Task: estimate the r2SCAN result for SnHgEu [P63mc].
Answer: one-dimensional rms displacement of Eu atoms at 0 K 0.040 Å, one-dimensional rms displacement of Hg atoms at 0 K 0.040 Å and one-dimensional rms displacement of Sn atoms at 0 K 0.040 Å

Task: estimate the r2SCAN result for HoWO4Cl [C2/m].
Answer: one-dimensional rms displacement of Ho atoms at 0 K 0.032 Å, one-dimensional rms displacement of W atoms at 0 K 0.030 Å, one-dimensional rms displacement of O atoms at 0 K 0.064 Å and one-dimensional rms displacement of Cl atoms at 0 K 0.061 Å

Q: What does r²SCAN+rVV10 give for Ba2SeS [Pmmn]?
A: The one-dimensional rms displacement of Ba atoms at 0 K is 0.040 Å, the one-dimensional rms displacement of Se atoms at 0 K is 0.046 Å and the one-dimensional rms displacement of S atoms at 0 K is 0.058 Å.

Task: estimate the r2SCAN result for Cr5CsSe8 [C2/m].
Answer: one-dimensional rms displacement of Cs atoms at 0 K 0.049 Å, one-dimensional rms displacement of Cr atoms at 0 K 0.043 Å and one-dimensional rms displacement of Se atoms at 0 K 0.041 Å